Computed values

Formula & Symmetry & Functional & Magnetic moment per atom [Bohr magnetons per atom] \\
\hline
TiTaOs2 & Fm-3m & DFT-r2SCAN & 0.00 \\
Hg2Cd2ZnTe5 & I-4m2 & r2SCAN+rVV10 & 0.00 \\